r2SCAN+rVV10 predicts that InSmS3 (Pmc21) has a static dielectric constant of 15.6. r2SCAN+rVV10 predicts that KSbS2 (C2/c) has a static dielectric constant of 15.4.